Simulation summary

The (C$_\text{Si}$ + Li$_\text{i}$) complex in alpha-quartz SiO$_{2}$ in P3$_{2}$21 (charge +1, C2 symmetry, local vibrational mode: the 2nd highest of 3, in a phonon gap) was studied in HSE06 at r²SCAN's lattice (remark: its lab check passed, but had no case like this), where its mode frequency (harmonic) equals 960 cm⁻¹. Within DFT (PBEsol), the band of the antisymmetric Ge-H stretch of GeH3 bonded to Si (2 modes per cell) at the reacting site after the step GeH4(g) → GeH3* + H* (at an adatom and the nearest rest atom (bare Si and bare Si)) on clean Si(111)-2×2 with adatoms (1.5 nm² cell) (remark: the product may have lower forms) is found to have a harmonic vibrational frequency (intensity-weighted average) of 2084 cm⁻¹.